Calculated properties

Calculations on an O atom (bonded to 1 In, 1 Ga and 1 Zn; 3.29 Å from the defect) at an O vacancy (charge +2; the missing O was bonded to 1 In and 2 Zn; nearest metals In at 2.3 Å, Zn at 2.6 Å, Zn at 2.9 Å, Zn at 2.9 Å and Zn at 3.1 Å) in amorphous In-Ga-Zn oxide (In:Ga:Zn = 1:3:6) with r²SCAN (remark: such values missed their lab check; a learned potential made the glass) yield a ¹⁷O C_Q of 5.55 MHz and a quadrupolar asymmetry of 0.58. With r2SCAN+rVV10, we obtain for HfCl4 adsorbed on a full inhibitor layer of pivalic acid (bound by tBuCOOH + OH* → C5H9O2* + H2O; 2.8 per nm²) on amorphous SiO2 with 4.1 OH per nm² (1.45 nm² cell) (remark: one patch of a glass that a learned potential made; the slab has a lower form) a shortest chlorine–hydrogen distance, from the molecule to the surface of 2.48 angstrom, a shortest hafnium–oxygen distance, from the molecule to the surface of 2.34 angstrom, a shortest distance from the molecule's Hf to an inhibitor's O of 2.20 angstrom, a Δz of the precursor's Hf from the undisturbed layer's top heavy atom, positive above it of -2.5 angstrom and a Q_Bader(adsorbate) of -0.06 e. Calculations on an In atom (with a share of the trapped electrons; neighbours O at 2.13, 2.14 and 2.26 Å; nearest metal Zn at 2.57 Å; 2.4 Å from the defect) at interstitial H (charge -1; as a hydroxyl; nearest metals In at 2.4 Å, In at 2.5 Å, Ga at 2.6 Å, Zn at 2.7 Å and Zn at 2.8 Å) in a-InGaZnO (In:Ga:Zn = 3:1:2) with r²SCAN (remark: a learned potential made the glass; metals trap two of the electrons, and in HSE06 such forms are almost never as stable as charge +1) yield an increase in s-electron count within the atomic sphere relative to the same atom without the defect of 0.17. Calculations on an isolated pair of neutral Cu and Zr atoms (lowest electronic state found) with scalar-relativistic r2SCAN yield a HOMO level at 0.6 Å separation of -3.65 eV, a HOMO level at 0.7 Å separation of -3.94 eV, a HOMO level at 0.8 Å separation of -3.87 eV, a HOMO level at 0.9 Å separation of -3.95 eV, a HOMO level at 1 Å separation of -4.03 eV and a HOMO level at 1.1 Å separation of -4.02 eV. Calculations on the Ga_In defect in InSb with r2SCAN+rVV10 with HSE06 band edges (remark: this method missed its lab check) yield an only stable charge state of 0.00 e. With r2SCAN+rVV10//rev-vdW-DF2, we obtain for the dissociation of adsorbed CH₂NH into adsorbed CHNH and H on the Al/Sc-terminated Al₃Sc(111) surface (remark: not checked against measurements) a reaction energy relative to isolated adsorbed species, without coadsorbate interactions of 0.15 eV. With HSE06 on r2SCAN+rVV10 geometries, we obtain for polar orthorhombic (Pca21) ZrO2 with Si on 6.25% of the cation sites ((111) film at +1% biaxial strain, one quasi-random Zr30Si2O64 cell) (remark: not checked against measurements; the polar phase is strongly distorted) a calculated VBM–CBM gap (counting any defect levels) of 5.42 eV. Calculations on the etch step *PtO + *O → PtO2(g) (the Pt is an adatom, and takes O from the terrace) on Pt(111) with 8.4 O per nm² on its terrace (1.07 nm² cell) with rev-vdW-DF2//r2SCAN+rVV10 (remark: not checked against measurements) yield an overall reaction energy to the desorbed products of 0.31 eV, a reaction energy with the products still adsorbed of -1.24 eV and a desorption energy of the volatile product of 1.55 eV. Calculations on the gas-phase silylation reaction Hf(CH₃O)₄ + SiH₄ → Hf(CH₃O)₃(SiH₃) + CH₃OH with transition-state theory with Eckart tunneling on PW6B95-D3(BJ)//ωB97X-D3(BJ) (remark: not checked against measurements) yield a log₁₀[k∞(100 °C)/(cm³ molec⁻¹ s⁻¹)] of -33.4, a log₁₀[k∞(200 °C)/(cm³ molec⁻¹ s⁻¹)] of -28.8, a log₁₀[k∞(300 °C)/(cm³ molec⁻¹ s⁻¹)] of -25.8 and a log₁₀[k∞(400 °C)/(cm³ molec⁻¹ s⁻¹)] of -23.6. Calculations on a C atom (in C6H19N2Si, which has no bond to the surface; bonded to 3 H and N; C-N 1.49 Å; one of 3 alike) of reacted SiMe2(NMe2)2 (turned into C6H19N2Si (with H from the slab, with no bond to the surface)) on Ru(0001) slab with H adatoms in threefold fcc sites at full monolayer coverage (coverage 0.99 × 10¹⁴ cm⁻²) with PBEsol ΔSCF on r2SCAN+rVV10 geometries (remark: its lab check passed, but had no case like this; other products may be lower; the hole is probably overscreened in this small cell; a charge-transfer final state, so the main line may lie higher) yield a C 1s BE (vs. EF, one-point calibration to experiment) of 287.06 eV. With rev-vdW-DF2, we obtain for MoH((CH3)3CN)2Cl adsorbed on Mo(110) (remark: a ligand is bound by another atom than usual) a d_max(C-N) within the adsorbate of 1.52 angstrom, a length of the Mo–C bond in the adsorbed state of 2.63 angstrom, a d_max(Mo-H) within the adsorbate of 2.16 angstrom and a length of the Mo–Cl bond in the adsorbed state of 2.65 angstrom. Calculations on a single Pd atom on a free-standing 1H-MoS₂ sheet one layer thick, with one S vacancy on its upper face, stretched 4% biaxially with RPBE on r2SCAN+rVV10 geometries (remark: the same calculation in r2SCAN+rVV10 missed its lab check) yield a binding strength at the deepest site, measured from the isolated atom (positive if bound) of 3.53 eV, an ETS (through-sheet penetration, free atom = 0) of 0.55 eV, an energy change from an adatom on the pristine sheet to the most stable site of -1.76 eV and a saddle-point energy for permeation through the sheet, relative to an adatom on the pristine sheet of 2.31 eV. Calculations on a Si dangling bond back-bonded to three C atoms near the SiO₂/4H-SiC(112̄0) interface (0.8 Å into the 4H-SiC from interface 2, Fermi level at the VBM of 4H-SiC, against H2 molecules) with HSE06 (remark: one site in one model; not checked against measurements) yield a formation energy of the defect in charge state +1 relative to the same site passivated by hydrogen of -0.30 eV, a formation energy of the defect in charge state 0 relative to the same site passivated by hydrogen of 1.39 eV and a formation energy of the defect in charge state -1 relative to the same site passivated by hydrogen of 4.33 eV. Calculations on the Geᵢ defect in Si (charge +1, spin 1/2, about C3v symmetry, nucleus: Si with 4 Si at 2.35 to 2.41 Å, 2.97 Å from the atom with the most spin, mean of 3 alike) with DD-PBE0 on HSE06 geometries (remark: this charge is never the stable one; probably depends on the cell's size) yield a Voronoi spin population of the atom of 0.017 electrons. Calculations on the reaction [C2H5O]* + Ru(PhEt)(Et-chd) → [C2H5O]Ru(PhEt)* + Et-chd (Ru(PhEt)(Et-chd) = (1-ethyl-1,4-cyclohexadiene)(ethylbenzene)ruthenium) at a full inhibitor layer of ethanol (bound by EtOH → C2H5O* + ½ H2; 6.7 per nm²), less one molecule per cell, on clean TiN(100) (10 Pa gas pressure, 1.78 nm² cell) with transition-state theory on rev-vdW-DF2//r2SCAN+rVV10 (remark: not checked against measurements; from a constrained structure, not a true saddle; with estimated vibrations) yield a log10 of the reactive sticking probability at 250 °C of -40.8. Calculations on the (Fᵢ–Oᵢ) defect complex in Ge (+1 charge state, lattice parameters fixed at experimental values) with r²SCAN (remark: such values missed their lab check; one k-point can split like atoms by about 0.3 eV) yield a Ge 2p ΔBE (initial state, defective minus perfect crystal, 3-atom average at 4.1 Å from the defect center) of 0.28 eV, an average initial-state Ge 2p core-level shift (CLS, binding-energy scale) from pristine bulk for 2 atoms in the shell 4.2 Å from the defect center, lower in value of the shell's 2 environments of 0.05 eV, an initial-state Ge 2p core-level binding energy shift relative to the pristine crystal for an atom 4.2 Å from the defect center (higher value of 2 inequivalent site types at that distance) of 0.27 eV and a Ge 2p ΔBE (initial state, defective minus perfect crystal, 2-atom average at 4.4 Å from the defect center) of 0.24 eV.